[r2SCAN+rVV10 with HSE06 band edges] antiperovskite K3OI(100) grown on rock-salt KF(100): VBO (K3OI − KF) = 5.13 eV, CBO (K3OI − KF) = -0.914 eV
[r2SCAN+rVV10 with HSE06 band edges] α-CdP2(110) grown on tetragonal CuGaS2(101): VBO (CdP2 − CuGaS2) = 0.118 eV, CBO (CdP2 − CuGaS2) = 0.0518 eV
[r2SCAN+rVV10 with HSE06 band edges] hexagonal K3Bi(0001) grown on SiC(111)B (F-43m): VBO (K3Bi − SiC) = 0.365 eV, CBO (K3Bi − SiC) = -1.69 eV
[r2SCAN+rVV10 with HSE06 band edges] Pm-3m K3OI(100) on P-3m1 Ge2Sb2Te5(0001): VBO (K3OI − Ge2Sb2Te5) = -0.265 eV, CBO (K3OI − Ge2Sb2Te5) = 1.76 eV
[r2SCAN+rVV10 with HSE06 band edges] tetragonal AlInP2(112) [zincblende (110)] grown on cubic AlP(110): VBO (AlInP2 − AlP) = 0.495 eV, CBO (AlInP2 − AlP) = 0.417 eV
[r2SCAN+rVV10 with HSE06 band edges] R-3m KDyS2(10-14) on I-42d CuInSe2(110) (remark: 4f levels left out): VBO (KDyS2 − CuInSe2) = -1.29 eV, CBO (KDyS2 − CuInSe2) = 1.13 eV
[r2SCAN+rVV10 with HSE06 band edges] tetragonal InGaSb2(100) [zincblende (110)] grown on cubic AlAs(110): VBO (InGaSb2 − AlAs) = 0.672 eV, CBO (InGaSb2 − AlAs) = -1.19 eV
[r2SCAN+rVV10 with HSE06 band edges] P-421m BaSe3(100) on Fm-3m SrS(100): VBO (BaSe3 − SrS) = 0.00288 eV, CBO (BaSe3 − SrS) = -1.56 eV
[r2SCAN+rVV10 with HSE06 band edges] rhombohedral RbHoO2(0001) grown on hexagonal InGaO3(10-10) (remark: 4f levels left out): VBO (RbHoO2 − InGaO3) = 2.38 eV, CBO (RbHoO2 − InGaO3) = 4.15 eV
[r2SCAN+rVV10 with HSE06 band edges] tetragonal XeF2(101) grown on cuprite Cu2O(110): VBO (XeF2 − Cu2O) = -1.41 eV, CBO (XeF2 − Cu2O) = 0.523 eV
[r2SCAN+rVV10 with HSE06 band edges] Pm-3m CsPbBr3(100) on Fd-3m Si(100): VBO (CsPbBr3 − Si) = -0.264 eV, CBO (CsPbBr3 − Si) = -0.357 eV
[r2SCAN+rVV10 with HSE06 band edges] orthorhombic YAlO3(001) grown on cubic Si(110): VBO (YAlO3 − Si) = -4.52 eV, CBO (YAlO3 − Si) = 1.72 eV
[r2SCAN+rVV10 with HSE06 band edges] orthorhombic AlInN2(100) [wurtzite (11-20)] grown on rhombohedral LiCoO2(10-14): VBO (AlInN2 − LiCoO2) = 0.601 eV, CBO (AlInN2 − LiCoO2) = -1.14 eV
[r2SCAN+rVV10 with HSE06 band edges] tetragonal AlInAs2(001) [zincblende (100)] grown on trigonal MgBe2N2(10-11): VBO (AlInAs2 − MgBe2N2) = 0.901 eV, CBO (AlInAs2 − MgBe2N2) = -3.13 eV
[r2SCAN+rVV10 with HSE06 band edges] CaFe2O4-type SrIn2O4(101) grown on rhombohedral RbLuO2(10-14), lattice match 2: VBO (SrIn2O4 − RbLuO2) = -0.272 eV, CBO (SrIn2O4 − RbLuO2) = -1.95 eV
[r2SCAN+rVV10 with HSE06 band edges] tetragonal HfO2(100) grown on cubic C(110), lattice match 3: VBO (HfO2 − C) = -1.84 eV, CBO (HfO2 − C) = -0.843 eV [experimental value: the interface of C with HfO2: valence band offset = 2.6 eV (C's edge is the higher, 120 C ALD film on H-terminated diamond), conduction band offset = 2.7 eV (in size, 120 C ALD film on H-terminated diamond)]
[r2SCAN+rVV10 with HSE06 band edges] M'-GdTaO4(001) grown on kesterite Cu2ZnSnS4(100), lattice match 2 (remark: 4f levels left out): VBO (GdTaO4 − Cu2ZnSnS4) = -2.52 eV, CBO (GdTaO4 − Cu2ZnSnS4) = 1.76 eV
[r2SCAN+rVV10 with HSE06 band edges] orthorhombic La2TiO5(001) grown on tetragonal CuGaSe2(110): VBO (La2TiO5 − CuGaSe2) = -2.54 eV, CBO (La2TiO5 − CuGaSe2) = 1.19 eV
[r2SCAN+rVV10 with HSE06 band edges] ferroelectric orthorhombic ZrO2(100) grown on monoclinic BiVO4(010): VBO (ZrO2 − BiVO4) = -0.758 eV, CBO (ZrO2 − BiVO4) = 1.60 eV
[r2SCAN+rVV10 with HSE06 band edges] trigonal MgBr2(0001) grown on monoclinic Gd3BiO3(001) (remark: 4f levels left out): VBO (MgBr2 − Gd3BiO3) = -5.98 eV, CBO (MgBr2 − Gd3BiO3) = -1.14 eV
[r2SCAN+rVV10 with HSE06 band edges] hexagonal GaN(11-20) grown on cubic ZnS(100): VBO (GaN − ZnS) = 0.265 eV, CBO (GaN − ZnS) = 0.0604 eV
[r2SCAN+rVV10 with HSE06 band edges] monoclinic Al2O3(100) grown on hexagonal YCuO2(11-20): VBO (Al2O3 − YCuO2) = -1.93 eV, CBO (Al2O3 − YCuO2) = 0.782 eV
[r2SCAN+rVV10 with HSE06 band edges] P42/mnm MgF2(100) on Pnma K2SO4(001): VBO (MgF2 − K2SO4) = -2.35 eV, CBO (MgF2 − K2SO4) = -0.304 eV
[r2SCAN+rVV10 with HSE06 band edges] C2/c Nb2O5(100) on Pnna BiTaO4(010): VBO (Nb2O5 − BiTaO4) = -0.602 eV, CBO (Nb2O5 − BiTaO4) = -0.709 eV
[r2SCAN+rVV10 with HSE06 band edges] trigonal ZrSe2(0001) grown on rhombohedral CrGeTe3(0001): VBO (ZrSe2 − CrGeTe3) = -0.892 eV
[r2SCAN+rVV10 with HSE06 band edges] trigonal CaSb2O6(10-12) grown on orthorhombic InGaN2(010) [wurtzite (10-10)]: VBO (CaSb2O6 − InGaN2) = -2.56 eV, CBO (CaSb2O6 − InGaN2) = 0.652 eV
[r2SCAN+rVV10 with HSE06 band edges] trigonal MgBe2N2(0001) grown on rhombohedral MgTiO3(0001): VBO (MgBe2N2 − MgTiO3) = 3.93 eV, CBO (MgBe2N2 − MgTiO3) = 4.09 eV
[r2SCAN+rVV10 with HSE06 band edges] monoclinic SrAl4O7(100) grown on monoclinic Ga2O3(100): VBO (SrAl4O7 − Ga2O3) = 0.350 eV, CBO (SrAl4O7 − Ga2O3) = 1.77 eV
[r2SCAN+rVV10 with HSE06 band edges] tetragonal Sr3Ti2O7(001) grown on tetragonal InGaP2(100) [zincblende (110)]: VBO (Sr3Ti2O7 − InGaP2) = -1.75 eV, CBO (Sr3Ti2O7 − InGaP2) = -0.0803 eV
[r2SCAN+rVV10 with HSE06 band edges] SiO2(001) (I-42d) grown on cubic RuSi(100): VBO (SiO2 − RuSi) = -3.37 eV, CBO (SiO2 − RuSi) = 3.76 eV
[r2SCAN+rVV10 with HSE06 band edges] cubic PbTiO3(110) grown on orthorhombic Au2O3(110): VBO (PbTiO3 − Au2O3) = -0.0330 eV, CBO (PbTiO3 − Au2O3) = 0.173 eV
[r2SCAN+rVV10 with HSE06 band edges] cubic InP(100) grown on loellingite FeAs2(101): VBO (InP − FeAs2) = -0.444 eV, CBO (InP − FeAs2) = -0.386 eV